Calculated properties

compound & case & theory & remark & C_Q (e²qQ/h) of ⁷¹Ga [MHz] \\
\hline
melt-quenched amorphous InGaZnO$_4$ (quench rate 270 K/ps) & Ga atom (bonded to 4 O at 1.83 to 1.90 Å), quenched structure 4, no defects & r2SCAN with semicore states & such values missed their lab check; a learned potential made the glass & 13.1 \\